First-principles data

La2AgZn3In4 in P-4m2 by r²SCAN -> heat of formation -0.5 eV atom⁻¹
La2CuGe3 in P-6m2 by r²SCAN -> heat of formation -0.8 eV atom⁻¹
Tutton salt Tl2Zn(SO4)2·6H2O by r²SCAN -> heat of formation -1.2 eV atom⁻¹
Al3Ga2Sr2 in C2/m by r²SCAN -> heat of formation -0.3 eV atom⁻¹